Formula	Space group	Functional	Result	measured
LiSr2ReO6	I4/m	r2SCAN+rVV10	density 6.43 g/cm³; energy above competing phases -34 meV/atom; cohesive energy 5.69 eV/atom	-
farringtonite-type Co3(PO4)2	P21/c	r2SCAN+U	density 3.80 g/cm³; energy above competing phases -46 meV/atom	density 3.8 g/cm³ (monoclinic)